Calculated properties

r²SCAN predicts that tetragonal Ca5Cu2Sn [I4/mcm] has a states at the Fermi level per eV per atom of its element (Ca 3d) of 0.30, a states at the Fermi level per eV per atom of its element (Cu 3d) of 0.034, a states at the Fermi level per eV per atom of its element (Sn 5s) of 0.019 and a states at the Fermi level per eV per atom of its element (Sn 5p) of 0.49.